DFT results

With DFT-HSE06, we obtain for TlAg₂CrCl₈ (P2/m, monoclinic) a largest magnitude of the magnetisation integrated over one Cr-centred atomic sphere of 2.77 μ_B.

With DFT-HSE06, we obtain for CuSiO₃·H₂O dioptase a largest magnitude of the magnetisation integrated over one Cu-centred atomic sphere of 0.77 μ_B.

Calculations on CuNiAuO₄ (Imma, orthorhombic) with DFT-HSE06 yield a largest magnitude of the magnetisation integrated over one Ni-centred atomic sphere of 1.69 μ_B, a largest magnitude of the magnetisation integrated over one Cu-centred atomic sphere of 0.70 μ_B, a largest magnitude of the magnetisation integrated over one Au-centred atomic sphere of 0.38 μ_B and a largest magnitude of the magnetisation integrated over one O-centred atomic sphere of 0.21 μ_B.

Calculations on RbCo₂ScBr₈ (C2/m, monoclinic) with DFT-HSE06 yield a largest magnitude of the magnetisation integrated over one Co-centred atomic sphere of 2.60 μ_B.

With DFT-HSE06, we obtain for CuSb₂F₁₂ (P1̄, triclinic) a largest magnitude of the magnetisation integrated over one Cu-centred atomic sphere of 0.85 μ_B.

With DFT-HSE06, we obtain for Ti₂OF₅ (P3₂21, trigonal) a largest magnitude of the magnetisation integrated over one Ti-centred atomic sphere of 0.38 μ_B and a largest magnitude of the magnetisation integrated over one O-centred atomic sphere of 0.14 μ_B.

Calculations on RbCeCoO₄ (P2₁/m, monoclinic) with DFT-HSE06 yield a largest magnitude of the magnetisation integrated over one Co-centred atomic sphere of 2.77 μ_B and a largest magnitude of the magnetisation integrated over one O-centred atomic sphere of 0.29 μ_B.

Calculations on AgZn2WO6 (C2/m) with DFT-HSE06 yield a largest magnitude of the magnetisation integrated over one Ag-centred atomic sphere of 0.49 μ_B and a largest magnitude of the magnetisation integrated over one O-centred atomic sphere of 0.10 μ_B.

Calculations on Fe10O11 (P-1) with DFT-HSE06 yield a largest magnitude of the magnetisation integrated over one Fe-centred atomic sphere of 3.99 μ_B and a largest magnitude of the magnetisation integrated over one O-centred atomic sphere of 0.18 μ_B.

With DFT-HSE06, we obtain for AcBiCr₂O₆ (R3, rhombohedral) a largest magnitude of the magnetisation integrated over one Cr-centred atomic sphere of 2.43 μ_B.

Calculations on NiP₅O₁₄ (P2₁/c, monoclinic) with DFT-HSE06 yield a largest magnitude of the magnetisation integrated over one Ni-centred atomic sphere of 1.79 μ_B and a largest magnitude of the magnetisation integrated over one O-centred atomic sphere of 0.36 μ_B.

With DFT-HSE06, we obtain for Sr₃AlV₂O₉ (P3̄m1, trigonal) a largest magnitude of the magnetisation integrated over one V-centred atomic sphere of 0.72 μ_B.

Calculations on RbNa₂CeF₆ (R3, rhombohedral) with DFT-HSE06 yield a largest magnitude of the magnetisation integrated over one Ce-centred atomic sphere of 0.94 μ_B.

With DFT-HSE06, we obtain for KCrBrCl₂ (P4/mmm, tetragonal) a largest magnitude of the magnetisation integrated over one Cr-centred atomic sphere of 3.50 μ_B.

Calculations on Cs₂CaMnBr₆ (P3̄m1, trigonal) with DFT-HSE06 yield a largest magnitude of the magnetisation integrated over one Mn-centred atomic sphere of 4.56 μ_B.

With DFT-HSE06, we obtain for Zn₂NiWO₆ (P2₁/c, monoclinic) a largest magnitude of the magnetisation integrated over one Ni-centred atomic sphere of 1.71 μ_B.

Calculations on beta-CrO(OH) (Pmn2₁, orthorhombic) with DFT-HSE06 yield a largest magnitude of the magnetisation integrated over one Cr-centred atomic sphere of 2.44 μ_B.

Calculations on Sr₅MnFe₄O₁₀ (Fmmm, orthorhombic) with DFT-HSE06 yield a largest magnitude of the magnetisation integrated over one Mn-centred atomic sphere of 3.94 μ_B and a largest magnitude of the magnetisation integrated over one Fe-centred atomic sphere of 3.42 μ_B.

With DFT-HSE06, we obtain for NaCeTi₂O₆ (R32, rhombohedral) a largest magnitude of the magnetisation integrated over one Ce-centred atomic sphere of 0.92 μ_B.

With DFT-HSE06, we obtain for Na₂TlMnCl₈ (P1̄, triclinic) a largest magnitude of the magnetisation integrated over one Mn-centred atomic sphere of 3.74 μ_B.

With DFT-HSE06, we obtain for AgFe(SeO3)2 (Pna21) a largest magnitude of the magnetisation integrated over one Fe-centred atomic sphere of 4.06 μ_B.

With DFT-HSE06, we obtain for LiAgMoCl₆ (P3̄1c, trigonal) a largest magnitude of the magnetisation integrated over one Mo-centred atomic sphere of 1.40 μ_B.

Calculations on CaCu₃Cr₂Sb₂O₁₂ (Pn3̄, cubic) with DFT-HSE06 yield a largest magnitude of the magnetisation integrated over one Cr-centred atomic sphere of 2.45 μ_B and a largest magnitude of the magnetisation integrated over one Cu-centred atomic sphere of 0.73 μ_B.

With DFT-HSE06, we obtain for Sr2Cu3O4Br2 (I4/mmm) a largest magnitude of the magnetisation integrated over one Cu-centred atomic sphere of 0.72 μ_B.

With DFT-HSE06, we obtain for BiSc2OsO8 (Cmmm) a largest magnitude of the magnetisation integrated over one Os-centred atomic sphere of 0.51 μ_B.

Calculations on Cs₂UBr₄F₂ (C2/m, monoclinic) with DFT-HSE06 yield a largest magnitude of the magnetisation integrated over one U-centred atomic sphere of 1.59 μ_B.

With DFT-HSE06, we obtain for Cs2CuMnBr6 (P4/nmm) a largest magnitude of the magnetisation integrated over one Mn-centred atomic sphere of 4.40 μ_B and a largest magnitude of the magnetisation integrated over one Cu-centred atomic sphere of 0.48 μ_B.

With DFT-HSE06, we obtain for TlIn₂TiI₆ (P1, triclinic) a largest magnitude of the magnetisation integrated over one Ti-centred atomic sphere of 0.93 μ_B.

Calculations on Fe₂ScCl₈ (Cm, monoclinic) with DFT-HSE06 yield a largest magnitude of the magnetisation integrated over one Fe-centred atomic sphere of 3.89 μ_B and a largest magnitude of the magnetisation integrated over one Cl-centred atomic sphere of 0.21 μ_B.

Calculations on NiInF6 (P-1) with DFT-HSE06 yield a largest magnitude of the magnetisation integrated over one Ni-centred atomic sphere of 0.86 μ_B.

Calculations on K₂Fe₃(P₂O₇)₂·2H₂O (P2₁/c, monoclinic) with DFT-HSE06 yield a largest magnitude of the magnetisation integrated over one Fe-centred atomic sphere of 3.52 μ_B.

With DFT-HSE06, we obtain for Cu₂InCrO₄ (P3̄m1, trigonal) a largest magnitude of the magnetisation integrated over one Cr-centred atomic sphere of 2.56 μ_B.